Calculated properties

Formula; Case; Functional; Remark; Isotropic ⁶⁹Ga hyperfine coupling a [MHz]; Axial ⁶⁹Ga hyperfine coupling b (A∥ = a + 2b) [MHz]
GaN (gallium nitride); Ca substitutional on Ga, charge 0, spin 1/2, about Cs symmetry, nucleus: Ga with 4 N at 1.94 to 1.96 Å, 3.4 Å from the atom with the most spin, mean of 2 alike; PBEsol on HSE06 geometries; the isotropic part lacks core polarization; -9.72; 0.35